Calculated properties

- monoclinic Sr2RuPbO6 (space group C2/m, No. 12): DFT-PBE mean density of states in a window of roughly ±0.4 eV centred on EF 0.257 states/eV per atom, electron spin polarization in an energy window around EF -35.14 %, mixing enthalpy with respect to Cmcm SrRuO3 and Cmcm SrPbO3 20.82 meV atom⁻¹
- rhombohedral HfSn (space group R-3m, No. 166): DFT-PBEsol formation energy from the elements -0.24 eV/atom
- Hf3ZrO8 (space group I-42m): DFT-PBEsol computed largest gap near EF 4.449 eV, computed E_gap (HOMO-LUMO) 4.449 eV
- delta′-LiAl3(111) surface, 20.9 Å film: PBE+D3(BJ) work function Φ 3.95 eV
- orthorhombic CoNiSi2 (space group Pmn21, No. 31), under -1.5% of biaxial strain in the (100) plane (on the ordered crystal's own axes): DFT-r2SCAN mean density of states in a window of roughly ±0.4 eV centred on EF 0.275 states/eV per atom
- Mg3Zn2O5 (space group R-3m), neutral Zn vacancy, 40-atom cell, from the pure elements: DFT-PBE (remark: doubtful: it includes the strain energy of another functional's geometry) ΔEf 4.47 eV
- titanium monoxide, (10-11) slab, about 7 Å thick, with S for the outermost O: DFT-r2SCAN mean density of states in a window of roughly ±0.2 eV centred on EF 0.614 states/eV per atom
- OsRuP4 (space group P21/c): DFT-PBEsol calculated density 7.967 g/cc, average distance from each atom to its closest neighbor 2.273 angstrom, cell parameter a 5.774 angstrom, unit-cell parameter b 5.880 angstrom, lattice parameter c 5.859 angstrom, ∠(a, c) of the conventional cell 119.5 degrees